First-principles data

crystal & symmetry & case & experiment & functional & computed VBM–CBM gap [eV] \\
\hline
Ta$_{2}$Ge & No. 139 & - & Ta2Ge (phase not stated): band gap = 0 eV (a metal, no gap) & GGA-PBEsol & 0.00 \\
Ni$_{2}$CuSn & No. 225 & +3% shear strain between [110] and [001] & - & HSE06 & 0.00 \\